First-principles data

Within RPBE on r²SCAN geometries, vacancy-mediated Sb diffusion in hexagonal TaN (tantalum(III) nitride) (No. 187) (substitutional on the N site, paired with V_N) (remark: not checked against measurements; a structure wasn't relaxed in its final electronic state; activation energies built on it missed their lab check) is found to have a migration barrier within the (001) plane of 4.25 eV, an Em (3D), upper bound of 6.26 eV and a maximum saddle-point energy of the dopant-moving jumps, with the lowest dopant–vacancy pair as zero of 4.25 eV.
W adatom on WSi2(110) (C11b, Si/W-terminated) (unreconstructed) was studied in r²SCAN (remark: this method missed its lab check on pure metals' adatoms; its lowest form is W on Si's site plus Si adatom; uses lower magnetic states in which it wasn't relaxed; this ideal face wouldn't be stable in equilibrium), where its activation energy for migration along [-110] equals 2.32 eV, its migration barrier along [-110] relative to the lowest metastable state on the path equals 0.40 eV, its barrier height for migration crosswise to [-110] equals 2.23 eV and its migration barrier across [-110] relative to the lowest metastable state on the path equals 0.31 eV.
Within GGA-PBEsol, the empty V site on the Si-terminated C40 VSi2(10-12) surface (unreconstructed surface, lowest-energy termination) (remark: the same calculation in r2SCAN missed its lab check on pure metals' adatoms; its lowest form is Si vacancy plus Si on V's site; a lower path may exist; uses lower magnetic states in which it wasn't relaxed; this ideal face wouldn't be stable in equilibrium) is found to have an activation energy for migration along [010] of 3.50 eV, an activation energy for diffusion along [010] (formation + migration), stoichiometric crystal at 300 °C of 4.48 eV, a migration barrier along [010] relative to the lowest metastable state on the path of 3.01 eV, a barrier height for migration crosswise to [010] of 3.89 eV, an E_f + Em, diffusion ⊥ [010], stoichiometric, 300 °C of 4.87 eV and a migration barrier across [010] relative to the lowest metastable state on the path of 3.33 eV.
N_i diffusion in tetragonal rutile tin(IV) oxide (path: the lowest for long-range travel along one line, charge +1) was studied in GGA-PBEsol (remark: a change of spin could lower the barrier; not checked against measurements), where its activation barrier for hopping equals 1.32 eV.